Sn$_2$PbCdSeTe$_3$ [Pmmm, no. 47] by optB88-vdW (remark: doubtful: it includes the strain energy of another functional's geometry) => energy of mixing from Pb3CdSeTe3 and Sn3CdSeTe3 in the Pmmm structure -2.318 meV/atom